| Formula | Space group | Case | Method | Remark | ΔE<sub>f</sub> (q = 0) at a hydrostatic volume change ΔV/V<sub>0</sub> = +1.5% [meV] | Strain-induced shift in formation energy under +2% in-plane biaxial strain on (001), charge state q = 0 [meV] | Change in defect formation energy at -1% strain under uniaxial stress along [100] for charge state 0, most favorable orientation [meV] | Change in defect formation energy at +1% strain under uniaxial stress along [100] for charge state 0, most favorable orientation [meV] |
|---|---|---|---|---|---|---|---|---|
| HfSiO4 | I41/amd | Si on Hf's site next to Ti on Hf's site, in its lowest form at each charge | DFT-HSE06 | not checked against measurements | 286 | 689 | -270 | 142 |